amorphous InGaZnO4 of low density (5.24 g/cm³), 21 non-hydroxyl O atoms (those within 4 Å of the defect) at an O vacancy holding two H (charge +2; as one H on metal and a hydroxyl; the missing O was bonded to 2 In and 2 Zn; nearest metals Zn at 1.9 Å, Zn at 2.0 Å, In at 2.3 Å, In at 2.7 Å and Ga at 3.5 Å) / DFT-r2SCAN (remark: not checked against measurements; a learned potential made the glass; without the cell's charged background, about 0.2 eV higher per unit of positive charge) / mean initial-state chemical shift in O 1s binding energy with respect to the same sites in the defect-free host: 0.07 eV